First-principles data

Boltzmann equation in r²SCAN gives layered LiRhO2 (R-3m) (temperature: 300) a r2SCAN direction-averaged lattice thermal conductivity κ_L at room temperature of 6.8 W/m·K, a κ_lat along the lowest-conductivity axis (T = 300 K, BTE, r²SCAN) of 2.92 W/m·K, a r2SCAN Boltzmann-transport lattice thermal conductivity anisotropy (highest/lowest direction) at room temperature of 3.02, a r2SCAN Boltzmann-equation mean phonon linewidth relative to frequency at room temperature of 5.6 % and a r2SCAN BTE coherent share of κ_lat at room temperature of 5 %.

r²SCAN+rVV10 gives LaAgCdAs2 (P3m1) (gap: HSE06, wavelength: 2000, thickness: 500) a calculated Kane energy at the minimum direct band gap of 3.47 eV.

r²SCAN+rVV10 predicts that ZnAl3HfN5 (R3m) has a calculated Kane energy at the minimum direct band gap of 0.23 eV.

r2SCAN gives SrPo2 (I4/mcm) a volume of 38.3 Å3/atom.

PBEsol predicts that YTcB2 (Pnma) has a direction-averaged CLTE (PBEsol, full QHA, T = 300 K) of 6.5 ×10⁻⁶ K⁻¹, a fraction of the positive thermal expansion canceled by negative-Grüneisen modes at room temperature (PBEsol) of 0.0 % and a mismatch of mean α_L(300–1000 K) with 8 × 10⁻⁶ K⁻¹ (DFT-PBEsol) of 0.4 ×10⁻⁶ K⁻¹.

HSE06 gives LaBiO2Te (I4mm) a volume of 21.1 Å3/atom.

HSE06 predicts that potassium metaarsenite (Ama2) has a static dielectric constant ε_0 of 8.0.

HSE06 gives Li5Sc2TaO8 (C2) a calculated smallest direct gap of 5.44 eV and a volumetric mass density of 4.65 g/cc.